{"compound": "α-LiAlH4", "method": "the RPA on a reaction (on r2SCAN's orbitals, with some energies from r2SCAN)", "remark": "from its rivals", "mean energy to give off all its H2 by the RPA [eV per molecule]": 0.55}
{"compound": "B1 H3 Li1", "space_group": "C2/m, #12", "method": "the RPA on a reaction (on r2SCAN's orbitals, with some energies from r2SCAN)", "remark": "from its rivals", "mean energy to give off all its H2 by the RPA [eV per molecule]": 0.93}
{"compound": "LiCaH3", "space_group": "R-3c", "method": "the RPA on a reaction (on r2SCAN's orbitals, with some energies from r2SCAN)", "remark": "from its rivals", "mean energy to give off all its H2 by the RPA [eV per molecule]": 1.85}
{"compound": "H8 K2 Mg3", "space_group": "C2/m, #12", "method": "the RPA on a reaction (on r2SCAN's orbitals, with some energies from r2SCAN)", "remark": "from its rivals", "mean energy to give off all its H2 by the RPA [eV per molecule]": 1.14}
{"compound": "LiCaLaH6", "space_group": "P3", "method": "the RPA on a reaction (on r2SCAN's orbitals, with some energies from r2SCAN)", "remark": "from its rivals", "mean energy to give off all its H2 by the RPA [eV per molecule]": 1.75}